Calculated properties

DD-RSH-CAM gives Pt on Zr's site in ZrO2 [Pca21] (remark: the carriers may be the host's own; a charge may not be stable) a highest stable charge of 2 e.
B2GP-PLYP-D3(BJ)//ωB97X-D3(BJ) predicts that the gas-phase dissociative ionization e⁻ + GaFCl → GaCl + F⁺ + 2 e⁻ (remark: not checked against measurements) has a thermochemical threshold energy at 0 K of 20.46 eV.
optB88-vdW//rev-vdW-DF2 predicts that surface-bound MoOCl3 on (001)-oriented, Mo/N-terminated beta-phase Mo2N (remark: the same calculation in rev-vdW-DF2 missed its lab check) has an adsorption energy (negative if bound) of -5.65 eV and a formation energy (against Mo(s), HCl(g), H2O(g) and H2(g)) of -6.41 eV.
B2GP-PLYP-D3(BJ)//ωB97X-D3(BJ) gives the gas-phase dissociation W(NtBu)(NMe2)2 → W(NMe2)2 + NtBu (remark: not checked against measurements; a ground state's spin is unsure) a bond dissociation energy at 0 K of 6.21 eV.
ωB97M-V//ωB97X-D3(BJ) predicts that the gas-phase dissociation AsMe2(iPr) → AsMe(iPr) + CH3 (remark: not checked against measurements) has a bond dissociation energy at 0 K of 2.78 eV.
HSE06 gives interstitial O in amorphous In-Ga-Zn oxide (In:Ga:Zn = 2:1:1) (at a site where it rests at charge 0 as a peroxide ion, with O bonded to Ga at 2.09 Å, In at 2.29 Å, and O bonded to In at 2.18 Å, In at 2.19 Å) (remark: a learned potential made the glass; not checked against measurements, and a related check on crystals missed; a single hole may be bound too weakly; one site in one model) a transition level below conduction band (0/-1) of 0.51 eV, a transition level below conduction band (-1/-2) of 1.07 eV, a transition level above valence band (0/-1) of 1.83 eV and a transition level above valence band (-1/-2) of 1.27 eV.
rev-vdW-DF2 predicts that an ordered monolayer of the aminosilane C6H17NSi (O-H* + R-SiMe2(NMe2) → O-SiMe2R* + HNMe2, R = ethyl) on α-quartz SiO2(0001) with 9.7 geminal silanols per nm² (1.95 molecules per nm², 2 per cell) (remark: this kind of calculation missed its lab check; such changes were mostly too negative) has a change in work function on coating (the step in the vacuum level, with no band bending) of -0.97 eV.
LDA gives lithium and boron co-doped ZnO, hexagonal BN-like polymorph with planarity enforced, 16.7% and 16.7% of cation sites respectively (stress-free, one quasi-random Zn32Li8B8O48 cell) (remark: not checked against measurements) an energy relative to the wurtzite phase of 140.9 meV per formula unit.
PBEsol + Landauer transport predicts that chlorine on the Al sublattice at the Σ3 (111)[1-10] symmetric tilt grain boundary in RuAl with the CsCl structure (3.24 solute atoms per nm²) (remark: the same calculation in r2SCAN missed its lab check on pure metals' clean boundaries; may not be converged; the boundary changed form in its last relaxation) has a specific resistance added to the clean boundary's of 0.030 fΩ m², a specific resistance of 1.53 fΩ m², a mean electron reflection probability of 67.9 % and a Landauer conductance per area of 0.4450 ×10¹⁵ S/m².
rev-vdW-DF2 gives free-standing hexagonal BN monolayer with one B atom replaced by Sn (remark: depends on the cell's size; not checked against measurements) a formation energy when neutral (from α-Sn and α-B) of 5.78 eV.
r2SCAN-D4//ωB97X-D3(BJ) gives gaseous WH2Cl⁺ (triplet, cation of: chlorodihydridotungsten) an electronic energy of the quintet relative to the triplet of 0.28 eV.
r2SCAN ΔSCF on r2SCAN+rVV10 geometries predicts that a surface O atom (bonded to Hf, and to Hf of the adsorbate; accepting an H bond from O; level with the adsorbate-free surface's top heavy atom) beside the adsorbed product of the step O-H* + HfCp(NMe2)3 → O-Hf(NMe2)3* + CpH on hydroxylated (-111) surface of monoclinic HfO2 with 2.3 terminal and 2.3 bridging OH groups per nm² (coverage 0.76 per nm²) (remark: its lab check passed, but had no case like this; the product may have lower forms) has a core-level O 1s binding energy (from the vacuum level of the adsorbate-free surface, calibrated to one measured line) of 534.98 eV, a core-level O 1s binding-energy shift (relative to the substrate's own line) of -0.22 eV, an initial-state part of the O 1s shift (relative to the substrate's own line) of -0.25 eV and a final-state (screening) part of the O 1s shift (relative to the substrate's own line) of 0.03 eV.
RPBE at r2SCAN's lattice gives nitrogen on the oxygen site neighboring a gallium-site vacancy in monoclinic gallium(III) oxide (charge +4, at a 4-fold site of Ga and a 4-fold site of O, C1 but nearly Cs symmetry) a mean distance from N to 3 O neighbours (for the defect's N) of 1.266 Å.
r2SCAN gives (Mg, Ge)-codoped w-AlN with Mg on 12.5% and Ge on 12.5% of cation sites (stress-free, one quasi-random Al36Mg6Ge6N48 cell) a longitudinal sound speed along c at open circuit of 10.17 km/s.
ωB97M-V/C-PCM//B3LYP-D4 gives the acidic hydrolysis of SiCl3-Cl with H3O⁺ in aqueous solution (Si–Cl bond scission) (3 further explicit waters, etchant at 1 mol/L, an alternative to the lowest path found, associative path) (remark: this method missed its lab check; probably too high, as the hydronium must stay beside the bond) a Gibbs energy barrier at 25 °C (largest rise from the reactants or any minimum reached first) of 100.4 kJ/mol.
DD-r2SCAN predicts that a substitutional aluminum impurity in C (carbon) [Fd-3m] (in its lowest form at each charge) has a transition level above valence band (0/-1) of 1.02 eV, a pressure coefficient of the transition level's height above the valence band (0/-1) of 0 meV/GPa and a pressure coefficient of the transition level's depth below the conduction band (0/-1) of 5 meV/GPa.
r2SCAN gives an O atom (bonded to 2 In and 1 Ga; 2.99 Å from the defect) at an O vacancy (charge 0; the missing O was bonded to 2 In and 2 Zn; nearest metals In at 1.5 Å, Zn at 2.3 Å, In at 2.3 Å, Zn at 3.3 Å and Ga at 3.4 Å) in amorphous InGaZnO4 of low density (5.24 g/cm³) (remark: such values missed their lab check; a learned potential made the glass) a quadrupole coupling C_Q of ¹⁷O of 5.34 MHz and a field-gradient asymmetry η of 0.57.
r2SCAN gives 3C-SiC:P (F-43m, [P] = 1.5×10²¹ cm⁻³, 3.12% of C sites) (periodic array of neutral dopants, at the undoped r2SCAN lattice, no spin-orbit coupling) (remark: not checked against measurements) a shift on doping of the lowest level into which the conduction band edge splits of -0.296 eV, a spectral weight of the lowest level into which the conduction band edge splits of 33 %, a shift on doping of the second-lowest level into which the conduction band edge splits of -0.018 eV and a spectral weight of the second-lowest level into which the conduction band edge splits of 66 %.
HSE06 predicts that interstitial oxygen in B1 magnesia (charge -1, spin 1/2, about D3d symmetry, nucleus: O with 6 Mg at 2.00 to 2.25 Å, 2.47 Å from the atom with the most spin, mean of 6 alike) (remark: this charge is never the stable one) has a net p spin on the atom (in its PAW sphere) of 0.010 electrons.
ωB97M-V//ωB97X-D3(BJ) predicts that the gas-phase dissociation BCl2(OPh) → BCl(OPh) + Cl (remark: not checked against measurements) has a bond dissociation energy at 0 K of 5.24 eV.
transition-state theory on rev-vdW-DF2//r2SCAN+rVV10 gives the reaction Ru(tmm)(CO)3 → Ru(tmm)(CO)2* + CO (Ru(tmm)(CO)3 = tricarbonyl(trimethylenemethane)ruthenium) at a full inhibitor layer of aniline (bound by aniline + OH* → C6H6N* + H2O; 3.9 per nm²), less one molecule per cell, on amorphous Ta2O5 with 4.7 OH/nm² (1.27 nm² cell, gas at 10 Pa) (remark: not checked against measurements; one patch of a glass that a learned potential made; the slab has a lower form; with estimated vibrations) a log10 of the net rate per site in s⁻¹, ignoring competing reactions (150 °C) of -18.7, a log10 of the net rate per site in s⁻¹, ignoring competing reactions (250 °C) of -15.3 and a log10 of the net rate per site in s⁻¹, ignoring competing reactions (350 °C) of -13.0.
RPBE//r2SCAN+rVV10 gives the reaction Sb (second layer) + Ge (top layer) → Sb (top layer) + Ge (second layer) (direct exchange between the top two layers; the two bonded atoms swap places directly, with no adatom or vacancy to help) on clean Si(001)-2×1, with its top layer of Ge (2.36 nm² cell) (remark: not checked against measurements; its electronic state is in doubt) an activation barrier of 0.77 eV, a reverse barrier of 1.29 eV and an overall barrier (largest rise from any state to a later one) of 0.97 eV.
RPBE gives an O vacancy near the interface of nitrided SiO2 on Si(001) (1.2 Å into the amorphous SiO2 from interface 1, total charge 0, reaction: Si-Si + H2 → Si-H + H-Si) (remark: one path at one site in one model; not checked against measurements) a forward barrier of 2.51 eV, a reverse barrier of 1.90 eV and a reaction energy (final less initial state) of 0.61 eV.
r2SCAN gives an O atom (bonded to 2 In and 1 Zn; 3.92 Å from the defect) at interstitial H (charge +1; as a hydroxyl; nearest metals Zn at 2.3 Å, Zn at 2.4 Å, Zn at 2.5 Å, Zn at 2.6 Å and In at 2.7 Å) in a-InGaZnO (In:Ga:Zn = 1:1:4) (remark: not checked against measurements; a learned potential made the glass; without the cell's charged background, about 0.2 eV higher per unit of positive charge; with the core hole its sign may differ) an initial-state O 1s binding-energy shift (relative to its element's mean in the defect-free film) of -0.12 eV and an initial-state O 1s binding-energy shift (relative to the same atom without the defect) of 0.14 eV.